Calculated properties

transition-state theory on RPBE with r²SCAN+rVV10's prefactor gives a single Mo adatom at a close-packed step on vicinal Ag(100) (remark: the same calculation in r2SCAN+rVV10 missed its lab check on barriers; the adatom is metastable, as it's lower once it enters or rearranges the surface; the prefactor is assumed, and may be tenfold off) a k_ex,down per path (T = 25 °C) of 2.1e+07 s⁻¹, a k_ex,down per path (T = 100 °C) of 2.2e+08 s⁻¹, a k_ex,down per path (T = 250 °C) of 3.3e+09 s⁻¹ and a k_ex,down per path (T = 400 °C) of 1.5e+10 s⁻¹. transition-state theory on r²SCAN+rVV10 with PBEsol's prefactor gives one adsorbed Pd atom at a close-packed step edge of Pd(100) (remark: this method missed its lab check on barriers; the slab's magnetism may be an artefact; the prefactor is assumed, and may be tenfold off) a k_ex,down per path (T = 25 °C) of 0.0043 s⁻¹, a k_ex,down per path (T = 100 °C) of 4.1 s⁻¹, a k_ex,down per path (T = 250 °C) of 10000 s⁻¹ and a k_ex,down per path (T = 400 °C) of 770000 s⁻¹.